Crystal  Space group  Case  Method  Remark  Result
BaCaCu₂AsSb  No. 51  superlattice period 1 + 1  PET-OMat-S (machine-learned potential)  -  heat of formation -0.67 eV/atom
Y₂ZnAl  No. 123  -  PBEsol  -  volume per atom 22.3 Å3/atom
HfTiTe4  C2/m  -  SCAN  -  computed band-gap energy 0.00 eV
AgAu  No. 123  superlattice period 3 + 3  PBEsol  -  electronic DOS in a window of about ±0.4 eV centered on the Fermi energy 0.283 states/eV per atom
Zn2SiGeP2Sb2  P1  1 + 1 superlattice  r2SCAN  -  directional harmonic mean hole mass ⟨1/m_h*⟩⁻¹ 0.175 m₀
ScSF  No. 129  -  WC  -  directional harmonic mean hole mass ⟨1/m_h*⟩⁻¹ 0.501 m₀
MgCdHg₂Se₄  No. 25  -  HSE06  -  heat of formation -0.69 eV/atom
HfSiC₂  No. 26  -  HSE06  doubtful: it includes the strain energy of another functional's geometry  heat of formation -0.22 eV/atom
Zr₃Ta₃Al₂  No. 155  -  vdW-DF-cx  -  electronic DOS in a window of about ±0.4 eV centered on the Fermi energy 1.204 states/eV per atom
CoCuNiSi₃  No. 160  -  r2SCAN  -  heat of formation -0.21 eV/atom
Zr₆CdIn  No. 200  superlattice period 1 + 1  HSE06  doubtful: it includes the strain energy of another functional's geometry  heat of formation -0.16 eV/atom
ordered In₂Se₀.₅S₀.₅  No. 160  superlattice period 1 + 1  LAK  doubtful: it includes the strain energy of another functional's geometry  heat of formation -0.40 eV/atom
CuPtAl3  P2/m  1 + 1 superlattice  r2SCAN  -  mean separation ⟨d⟩ between copper and its 11 closest neighbors 2.647 angstrom; mean separation ⟨d⟩ between platinum and its 11 closest neighbors 2.663 angstrom
MnCuCo₄Sn₂  No. 123  superlattice period 1 + 1  HSE03  doubtful: it relaxed to a cell whose proportions differ from the given one's by over 8%  computed band-gap energy 0.00 eV
Ti2AgAu  P2/m  2 + 2 superlattice  MACE-MPA-0 (machine-learned potential)  -  compression modulus 119 GPa
Ag₂InGaO₄  No. 10  superlattice period 1 + 1  SevenNet-l3i5 (machine-learned potential)  -  heat of formation -1.12 eV/atom
Ca₄Pt₄AlCd  No. 59  superlattice period 2 + 2  PBEsol  -  heat of formation -0.86 eV/atom
Ta2VMn  P4/mmm  -  optB88-vdW  -  electronic DOS in a window of about ±0.4 eV centered on the Fermi energy 0.906 states/eV per atom
Sb₂S₂Te  -  isolated sheet  rev-vdW-DF2  -  ionization energy 6.13 eV
CaMgSbI  -  isolated sheet, two monolayers stacked with a 180° twist, iodine above calcium  HSE06+D3  -  computed band-gap energy 2.08 eV
IrTeF  No. 156  -  LDA  doubtful: it includes the strain energy of another functional's geometry  heat of formation -0.59 eV/atom
HfRh₂As₂  No. 164  -  PBEsol  -  volume per atom 16.9 Å3/atom
BaCaMg4Sb4  Cmme  2 + 2 superlattice  LDA  -  average electron effective mass 0.30 m₀
TaAlSi  P21/m  4 + 4 superlattice  PBEsol  -  electronic DOS in a window of about ±0.4 eV centered on the Fermi energy 0.372 states/eV per atom
Zr₄TaWAu₂  No. 51  superlattice period 2 + 2  vdW-DF3-opt1  -  electronic DOS in a window of about ±0.4 eV centered on the Fermi energy 0.923 states/eV per atom
BaMgPH  No. 156  -  HSE06  -  average electron effective mass 0.38 m₀
Mn₂Ga₂Se₅  -  isolated sheet, bilayer, one layer rotated by 180°, Se over deeper-lying Se  HSE06  -  ionization energy 4.51 eV
TaNbCSe₂  -  isolated sheet, parallel bilayer, Se-on-Se stacking  LDA  doubtful  vacuum work function 5.28 eV
ScCo₂Al₂  No. 139  -  PBEsol+DMFT  -  largest long-lived d-shell local moment in the paramagnetic state 0.084 Bohr magnetons; largest instantaneous d-electron local moment 1.359 Bohr magnetons; mass enhancement factor 1.198
Ba₂SrMgS₄  No. 10  -  HSE06  -  computed band-gap energy 3.01 eV
CsRbC₂N₂  No. 6  superlattice period 1 + 1  DD-PBE0  -  computed band-gap energy 8.62 eV
ordered Ta₀.₅Nb₀.₅Pd  No. 51  superlattice period 1 + 1  PBEsol  -  θ_D from elastic constants 273.5 K